DFT results

Q: What does LDA give for a neutral vacancy on the C sublattice in trigonal Si2CGe (P3m1, #156) (36-atom supercell, elemental reference states) (remark: doubtful: it includes the strain energy of another functional's geometry)?
A: The E_form is -2.41 eV.

Q: What does PBEsol give for a neutral vacancy on the Cd sublattice in rhombohedral MnCdS2 (R3m, #160) (28-atom supercell, elemental reference states)?
A: The E_form is 2.02 eV.

Q: What does PBE+D3(BJ) give for neutral antisite Ga on the Se sublattice in trigonal Ga4SeS3 (P3m1, #156) (32-atom supercell, elemental reference states) (remark: doubtful)?
A: The E_form is 3.08 eV.

Q: What does revPBE+D3(BJ) give for a neutral vacancy on the Te sublattice (site 6 of 9) in triclinic BiSb5Te9 (P1, #1) (30-atom supercell, elemental reference states) (remark: doubtful: it includes the strain energy of another functional's geometry)?
A: The E_form is 2.37 eV.

Task: estimate the optB88-vdW result for a neutral vacancy on the Zn sublattice (site 1 of 6) in trigonal Zn6S5Se (P3m1, #156) (36-atom supercell, elemental reference states) (remark: doubtful: it includes the strain energy of another functional's geometry).
Answer: E_form 3.96 eV

Q: What does r2SCAN give for a neutral vacancy on the Au sublattice (site 2 of 2) in monoclinic SnAu2S3 (Cc, #9) (36-atom supercell, elemental reference states)?
A: The E_form is 1.12 eV.

Q: What does PBEsol give for a neutral vacancy on the C sublattice in 2H-SiC (P6_3mc, #186) (48-atom supercell, C-rich conditions)?
A: The E_form is 4.89 eV.

Task: estimate the LDA result for neutral interstitial S in monoclinic Sb4S3Se3 (Pm, #6) (40-atom supercell, elemental reference states).
Answer: E_form 0.71 eV

Task: estimate the PBE result for neutral interstitial Ga in rhombohedral GaP (R-3m, #166) (28-atom supercell, Ga-rich conditions).
Answer: E_form 2.72 eV

Q: What does r2SCAN+rVV10 give for a neutral vacancy on the N sublattice (site 6 of 6) in monoclinic NbTa5N6 (Pm, #6) (24-atom supercell, elemental reference states)?
A: The E_form is 3.82 eV.

Task: estimate the r2SCAN+rVV10 result for a neutral B vacancy (site 3 of 3) in hP12-WB2 (P63/mmc) (48-atom cell, B-rich) (remark: doubtful: it includes the strain energy of another functional's geometry).
Answer: E_form -0.06 eV

Task: estimate the PBE+D3(BJ) result for neutral interstitial S in monoclinic Cd5S3Se2 (Cm, #8) (30-atom supercell, elemental reference states) (remark: doubtful: it includes the strain energy of another functional's geometry).
Answer: E_form 0.92 eV